DFT results

| formula | space group | case | method | density of states within about 0.4 eV of the Fermi energy [states/eV per atom] |
|---|---|---|---|---|
| PtPd6Cu | P4/mmm | Zn substituting for Cu, 1 in 4 | v2-sregTM | 1.399 |